Computed values

Formula  Case  Theory  Remark  log10 of the uptake rate ratio of Cu(111) to SiOCH at 150 °C  log10 of the uptake rate ratio of Cu(111) to SiOCH at 250 °C  log10 of the uptake rate ratio of Cu(111) to SiOCH at 350 °C
clean Cu(111) vs. methylated amorphous SiO2 as a proxy for SiOCH, with Si-CH3 and OH densities of 2.8 and 1.4 nm⁻²  initial uptake of (cyclopentadienyl)tris(dimethylamido)hafnium with no inhibitor, gas-phase precursor at a pressure of 10 Pa  transition-state theory on optB88-vdW//r2SCAN+rVV10 (no better than guessing on published processes)  r2SCAN+rVV10 missed its lab check on sticking probabilities; first steps on ideal surfaces, not a film's selectivity; one patch of a glass that a learned potential made; the slab may have a lower form; this approach missed its lab check on selectivity; uptake on Cu(111) may be too high  -0.1  -0.8  -1.6